Calculated properties

| compound | symmetry | functional | shear modulus [GPa] | Young's modulus [GPa] | Poisson ratio | density [g/cm³] | hydrostatic bulk modulus [GPa] | universal anisotropy index |
|---|---|---|---|---|---|---|---|---|
| CuCdGaS3 | Cm, #8 | r2SCAN | 27.7 | 74.0 | 0.33 | 4.58 | 74.2 | 1.0 |
| Sn5PSe4 | I4/mmm, #139 | r2SCAN+rVV10 | 25.1 | 65.3 | 0.30 | 6.09 | 53.4 | 3.2 |
| Sr3Ir2O9 | R-3c, #167 | r2SCAN | 19.8 | 55.4 | 0.40 | 7.21 | 90.0 | 24 |
| LaYSc2Co | P4/mmm, #123 | r2SCAN | 32.8 | 82.8 | 0.26 | 4.71 | 58.4 | 0.03 |
| cubic Cs2TiI6 | - | r2SCAN+rVV10 | 7.5 | 19.2 | 0.27 | 4.79 | 14.2 | 0.87 |
| In2WO6 | P212121, #19 | r2SCAN | 58.2 | 156 | 0.34 | 7.62 | 164 | 0.16 |
| LaCoRhAs2 | P4/nmm | r2SCAN | 75.7 | 193 | 0.27 | 8.64 | 143 | 0.09 |
| Ba6As2PN | P21/c, #14 | r2SCAN+rVV10 | 13.2 | 35.2 | 0.33 | 4.84 | 34.8 | 0.63 |
| Hf2Ag3 | P4/nmm, #129 | r2SCAN | 51.9 | 137 | 0.32 | 12 | 130 | 2.3 |
| Sr2Zn3Al | Cm, #8 | r2SCAN | 22.3 | 56.3 | 0.26 | 4.58 | 38.6 | 0.85 |
| Ca2PtIrO6 | C2/m, #12 | r2SCAN | 73.8 | 194 | 0.32 | 8.23 | 173 | 0.88 |
| PdCrSbO6 | P42nm, #102 | r2SCAN+U | 90.1 | 238 | 0.32 | 6.47 | 220 | 5.6 |
| LaY2Pt2AgIn3 | Amm2, #38 | r2SCAN | 39.2 | 103 | 0.31 | 9.34 | 92.0 | 0.61 |
| SrLaPt2Ga2 | P-3m1 | r2SCAN | 22.1 | 60.4 | 0.37 | 8.90 | 69.0 | 0.43 |
| Hg2P3Cl | C2/c | r2SCAN | 26.6 | 69.0 | 0.30 | 6.57 | 53.3 | 1.2 |
| Lu2In | P63/mmc, #194 | r2SCAN | 36.1 | 91.1 | 0.26 | 9.91 | 63.6 | 0.43 |